Computed values

BH3* → BH2* + H* on Mo(110) precovered with 23.2 B/nm² (simulation cell of 1.12 nm² in the surface plane) was studied in optB88-vdW//rev-vdW-DF2 (remark: the same calculation in rev-vdW-DF2 missed its lab check on clean surfaces' barriers), where its activation barrier from the adsorbed reactant equals 0.11 eV, its energy of the transition state relative to the gas-phase reactant equals -1.79 eV and its energy of the transition state less that on the clean surface, both relative to the gas equals 0.60 eV. Within r²SCAN+rVV10//rev-vdW-DF2, the reaction CH3CHCH2* → CH3CHCH* + H* on Mo/N-terminated β-Mo2N(001) (remark: the same calculation in rev-vdW-DF2 missed its lab check) is found to have an activation barrier from the adsorbed reactant of 0.51 eV and an energy of the transition state relative to the gas-phase reactant of -1.21 eV. the loss of one H atom from adsorbed Hf(NH2)I4 to the Hf/N-terminated HfN(100) surface, leaving Hf(NH)I4* and H* was studied in RPBE//rev-vdW-DF2 (remark: the program warned about an electronic state), where its activation barrier from the adsorbed reactant equals 1.37 eV. Within optB88-vdW//rev-vdW-DF2, the reaction CHCHCHC* → CCHCHC* + H* on Rh(111) (remark: the same calculation in rev-vdW-DF2 missed its lab check) is found to have an activation barrier from the adsorbed reactant of 0.38 eV. Within optB88-vdW//rev-vdW-DF2, the reaction CH2CHCH2* → CH2CCH2* + H* on Ni-terminated δ-Ni2Si(100) (axes b < a < c) (remark: the same calculation in rev-vdW-DF2 missed its lab check) is found to have an activation barrier from the adsorbed reactant of 1.36 eV. Within rev-vdW-DF2, Br atom transfer from adsorbed NbBr4 to the Si-terminated NbSi2(10-12) surface, leaving NbBr3* (remark: this method missed its lab check) is found to have an activation barrier from the adsorbed reactant of 0.13 eV. Within r²SCAN+rVV10//rev-vdW-DF2, the reaction SiF3N(CH3)2* → SiF2N(CH3)2* + F* on Mo/Si-terminated tetragonal MoSi2(110) (remark: the same calculation in rev-vdW-DF2 missed its lab check; DFT didn't follow the whole path) is found to have an activation barrier from the adsorbed reactant of 0.43 eV and an energy of the transition state relative to the gas-phase reactant of -0.42 eV. the reaction Ru(cymene)* → Ru(cyclo[C(C(CH3)2)CHCHC(CH3)CHCH])* + H* on Ru(10-11) (cymene: p-cymene) was studied in RPBE//rev-vdW-DF2, where its activation barrier from the adsorbed reactant equals 1.06 eV. Within r²SCAN+rVV10//rev-vdW-DF2, the elementary step C2H5* + * → CH3CH* + H* on tetragonal WSi2(112) with Si termination (remark: the same calculation in rev-vdW-DF2 missed its lab check; the barrier may be too low, as DFT didn't follow the whole path) is found to have an activation barrier from the adsorbed reactant of 1.54 eV. Within r²SCAN+rVV10//rev-vdW-DF2, breakdown of RhH(PF3)4 already adsorbed on Al/Rh-terminated RhAl(110) into RhH(PF3)3* and PF3* (remark: the same calculation in rev-vdW-DF2 missed its lab check) is found to have an activation barrier from the adsorbed reactant of 0.64 eV and an energy of the transition state relative to the gas-phase reactant of -0.08 eV. Within rev-vdW-DF2, the reaction CCHCHC* → CHCHC* + C* on Si-terminated C49-TiSi2(021) (axes a < c < b) (remark: this method missed its lab check) is found to have an activation barrier from the adsorbed reactant of 1.37 eV. Within RPBE//rev-vdW-DF2, breakdown of CH3C(CH3)NC(CH3)N already adsorbed on Co/Si-terminated CoSi(100) into CH3C(CH3)N* and CH3CN* is found to have an activation barrier from the adsorbed reactant of 0.76 eV.